According to HSE, the AsFrLi2(010) surface (space group Pmmn) (14.1 Å thin film) has a calculated energy gap of 1.10 eV.
According to r²SCAN, the CuNbTe2(010) surface (space group P2_1/m) (7.5 Å thin film) has a calculated energy gap of 0.49 eV.
At the HSE12s level, the CuIrS2(11-20) surface (space group R-3m) (7.1 Å thin film) shows a calculated energy gap of 1.18 eV.
According to HSE, the (10-10) surface of LiRhS2 (space group P-3m1) (6.2 Å film) has a calculated energy gap of 1.08 eV.
According to HSE, the HfNiY(101) surface (space group P4/nmm) (14.6 Å thin film) has a calculated energy gap of 0.00 eV.
At the HSE level, a (10-10)-oriented film of Al3Nb2Ru (thickness: approx. 13 Å, indexing: ordered cell, substitution: Ge for outermost Al) shows a calculated energy gap of 0.00 eV.
At the HSE level, F6KLiRhTl (space group F-43m) shows a calculated energy gap of 4.00 eV.
At the HSEsol+SOC level, the (110) surface of TaNbW2 (space group P4/mmm) (9.1 Å film) shows a calculated energy gap of 0.00 eV.